Crystal & System & Method & Remark & Result \\
\hline
a-InGaZnO$_{4}$ model prepared by cooling at 3 K/ps & H atom (neighbours Zn at 1.70 Å (which has 4 O), In at 1.82 Å (4 O); nearest O at 2.44 and 2.82 Å) at an O vacancy holding one H (charge 0; as H on metal; the missing O was bonded to 2 In, 1 Ga and 1 Zn; nearest metals In at 1.6 Å, Ga at 2.3 Å, Zn at 2.3 Å, In at 2.4 Å and Ga at 3.4 Å) & r2SCAN & not checked against measurements; a learned potential made the glass; it may ionize in a larger cell; this form is never the stable one in HSE06 & A$_{iso}$(¹H) 106 MHz; principal value of A(¹H) with the smallest magnitude 101 MHz; ¹H hyperfine interaction along the principal axis of second-strongest coupling 102 MHz; ¹H hyperfine coupling tensor principal component (largest in magnitude) 114 MHz \\
amorphous In-Ga-Zn oxide (In:Ga:Zn = 2:1:1) & H that isn't a hydroxyl's at an O vacancy holding one H (charge 0; with one electron trapped on metals) & HSE06 on r2SCAN geometries & not checked against measurements; a learned potential made the glass; such forms are almost never the stable ones; some sites may ionize in a larger cell; some sites ionize in HSE06 & average isotropic ¹H hyperfine coupling constant over 4 sites 81 MHz; min a$_{iso}$(¹H) over 4 sites 10 MHz; highest ¹H isotropic hyperfine coupling A$_{iso}$ among 4 sites 217 MHz; site-to-site variation in the isotropic ¹H hyperfine coupling (1σ, 4 sites) 97 MHz \\
amorphous oxide of Ga and Zn in the atomic ratio 1:1 & H atom (neighbours Ga at 1.59 Å (which has 4 O), Zn at 1.91 Å (3 O); nearest O at 2.83 and 2.83 Å) at an O vacancy holding one H (charge 0; as H on metal; the missing O was bonded to 2 Ga and 1 Zn; nearest metals Ga at 1.9 Å, Ga at 1.9 Å, Zn at 2.0 Å, Ga at 3.6 Å and Ga at 3.6 Å) & r2SCAN & not checked against measurements; a learned potential made the glass; it may ionize in a larger cell; this form is never the stable one in HSE06 & A$_{iso}$(¹H) 53.6 MHz; principal value of A(¹H) with the smallest magnitude 44.7 MHz; ¹H hyperfine interaction along the principal axis of second-strongest coupling 46.8 MHz; ¹H hyperfine coupling tensor principal component (largest in magnitude) 69.3 MHz \\
amorphous oxide of Ga and Zn in the atomic ratio 5:1 & H atom (neighbours Zn at 1.86 Å (which has 4 O), Ga at 1.94 Å (4 O), Ga at 2.19 Å (4 O); nearest O at 2.13 and 2.16 Å) with the most spin in its sphere at interstitial H (charge 0; as H on metal; nearest metals Zn at 1.9 Å, Ga at 1.9 Å, Ga at 2.2 Å, Ga at 2.9 Å and Zn at 2.9 Å) & LAK on r2SCAN geometries & a learned potential made the glass; this form is never the stable one in HSE06 & A$_{iso}$(¹H) 1071 MHz; principal value of A(¹H) with the smallest magnitude 1065 MHz; ¹H hyperfine interaction along the principal axis of second-strongest coupling 1069 MHz; ¹H hyperfine coupling tensor principal component (largest in magnitude) 1078 MHz \\